formula; symmetry; case; theory; average fractional linewidth Γ/ω at T = 300 K from the phonon BTE with an ML potential [%]; MLIP-BTE fraction of phonon thermal conductivity arising from intermode tunneling at 300 K [%]; fraction of the scattering of heat-carrying phonons arising from four-phonon (4ph) processes at 300 K in a Boltzmann transport calculation with a machine learning interatomic potential (MLIP) [%]; phonon mean free path at 50% cumulative lattice thermal conductivity at 300 K (BTE, machine-learning potential) [nm]
SrRuO3; Pnma; temperature: 300; Boltzmann equation in PET-OMat, on a structure that the potential relaxed and DFT didn't; 3.23; 12.77; 11.4; 15.5
NaNi3O6; C2/m; temperature: 300; Boltzmann equation in PET-OMat, on a structure that the potential relaxed and DFT didn't; 1.84; 3.58; 7.5; 12.8